First-principles data

| compound | symmetry | functional | ε_1 at 633 nm | absorptive part ε_2 of the complex permittivity for 633 nm light |
|---|---|---|---|---|
| NiPdTe3 | Cmc21 | r2SCAN meta-GGA | -9.5 | 19 |
| Sc3Cu4Si4 | Immm | r2SCAN meta-GGA | 8.7 | 21 |
| Co5In | Cmmm | r2SCAN meta-GGA | -11 | 16 |
| rhombohedral Sb | R-3m | r2SCAN+rVV10 | -8.1 | 47 |
| RhTi2S4 | C2/m | r2SCAN meta-GGA | 0.10 | 13 |
| tetragonal GaIrRhTa | No. 119 | r2SCAN meta-GGA | 14 | 23 |
| Ba3Au4Bi4 | Immm | r2SCAN+rVV10 | 2.0 | 18 |
| cubic PtRuZrMg | No. 216 | r2SCAN meta-GGA | 2.9 | 17 |
| tetragonal GaIr4Ti5 | No. 123 | r2SCAN meta-GGA | 4.1 | 14 |
| orthorhombic ZnY2B2 | No. 65 | r2SCAN meta-GGA | 5.1 | 12 |
| rhombohedral GaPd2Sc4 | No. 166 | r2SCAN meta-GGA | -2.5 | 12 |
| tetragonal Rh5Ni4 | No. 139 | r2SCAN meta-GGA | -23 | 29 |